Within r2SCAN+rVV10, the (201) surface of SnV2O7 (space group Pa-3) (remark: a learned potential puts a cut that couldn't be used 0.80 J/m² lower) is found to have a semilocal electron affinity χ = E_vac − EC of 5.40 eV and a semilocal ionisation potential IP = E_vac − EV of 8.57 eV.
the (001) monoclinic Zr3La2O9 surface (space group C2/m, no. 12) was studied in r2SCAN+rVV10 (remark: a learned potential puts a cut that couldn't be used 0.25 J/m² lower; the crystal distorts in a learned potential), where its semilocal electron affinity χ = E_vac − EC equals 2.85 eV and its semilocal ionisation potential IP = E_vac − EV equals 6.72 eV.
Within r2SCAN+rVV10, the (001) surface of AgIn3P2Se2 (space group P-4m2) is found to have a semilocal electron affinity χ = E_vac − EC of 4.78 eV and a semilocal ionisation potential IP = E_vac − EV of 5.21 eV.
the (011) triclinic SbTeS2 surface (space group P1, no. 1) was studied in r2SCAN+rVV10 (remark: a learned potential puts a cut that couldn't be used 0.09 J/m² lower), where its semilocal electron affinity χ = E_vac − EC equals 4.21 eV and its semilocal ionisation potential IP = E_vac − EV equals 4.94 eV.
Within r2SCAN+rVV10, the (12-1) triclinic Nb3Sc11O24 surface (space group P1, no. 1) (remark: a learned potential puts a cut that couldn't be used 0.21 J/m² lower) is found to have a semilocal electron affinity χ = E_vac − EC of 3.34 eV and a semilocal ionisation potential IP = E_vac − EV of 7.06 eV.
The (100) surface of Li2C2H2N10·3H2O (space group P-1) was studied in r2SCAN+rVV10, where its semilocal electron affinity χ = E_vac − EC equals 1.42 eV and its semilocal ionisation potential IP = E_vac − EV equals 5.57 eV.
the (010) wurtz-stannite CdAg2GeS4 surface was studied in r2SCAN+rVV10, where its semilocal electron affinity χ = E_vac − EC equals 4.63 eV and its semilocal ionisation potential IP = E_vac − EV equals 5.69 eV.
Within r2SCAN+rVV10, the (0001) trigonal ZrSeS surface (space group P3m1, no. 156) is found to have a semilocal electron affinity χ = E_vac − EC of 5.26 eV and a semilocal ionisation potential IP = E_vac − EV of 6.21 eV.
Within r2SCAN+rVV10, the (20-1) monoclinic Bi2AgRbO4 surface (space group C2/m, no. 12) is found to have a semilocal electron affinity χ = E_vac − EC of 1.11 eV and a semilocal ionisation potential IP = E_vac − EV of 3.26 eV.
Within r2SCAN+rVV10, the (01-12) trigonal Ge3TeSe2 surface (space group P3m1, no. 156) (remark: a learned potential puts a cut that couldn't be used 0.15 J/m² lower) is found to have a semilocal electron affinity χ = E_vac − EC of 4.14 eV and a semilocal ionisation potential IP = E_vac − EV of 4.74 eV.
Within r2SCAN+U+rVV10, the (11-1) surface of NiTeO4 (space group P21/c) is found to have a semilocal electron affinity χ = E_vac − EC of 6.36 eV and a semilocal ionisation potential IP = E_vac − EV of 8.14 eV.
Within r2SCAN+rVV10, the (21-34) surface of Ba3MoO6 (space group R-3) is found to have a semilocal electron affinity χ = E_vac − EC of 1.61 eV and a semilocal ionisation potential IP = E_vac − EV of 4.38 eV.
the (110) triclinic W2Bi3SbO12 surface (space group P1, no. 1) was studied in r2SCAN+rVV10 (remark: a learned potential puts a cut that couldn't be used 0.09 J/m² lower), where its semilocal electron affinity χ = E_vac − EC equals 4.24 eV and its semilocal ionisation potential IP = E_vac − EV equals 6.17 eV.
Within r2SCAN+rVV10, the (010) α-NbBiO4 surface (remark: about 2.0 eV more on a face of like energy) is found to have a semilocal electron affinity χ = E_vac − EC of 1.94 eV and a semilocal ionisation potential IP = E_vac − EV of 5.36 eV.
Within r2SCAN+rVV10, the (100) orthorhombic HoO4N surface (space group Aem2, no. 39) (remark: 4f levels left out) is found to have a semilocal electron affinity χ = E_vac − EC of 5.04 eV and a semilocal ionisation potential IP = E_vac − EV of 8.28 eV.
Within r2SCAN+rVV10, the (31-1) monoclinic V3Ca2O8 surface (space group C2/m, no. 12) is found to have a semilocal electron affinity χ = E_vac − EC of 4.30 eV and a semilocal ionisation potential IP = E_vac − EV of 4.66 eV.